HISS+SOC predicts that MgNa₂SnTe₄ [I4̄] (remark: doubtful: it relaxed to a cell whose proportions differ from the given one's by over 8%) has a theoretical bandgap of 2.32 eV.